Calculated properties

Task: estimate the RPBE result for diffusion of Mn along the fcc Rh Σ5 (310)[001] symmetric tilt GB (remark: the same calculation in r2SCAN missed its lab check).
Answer: E_m of the substitutional Mn–Rh vacancy pair along [001] 0.79 eV, E_m of the substitutional Mn–Rh vacancy pair along [1-30] 0.94 eV, migration energy of the Mn interstitial or interstitialcy along [001] 0.58 eV and migration energy of the Mn interstitial or interstitialcy along [1-30] 0.66 eV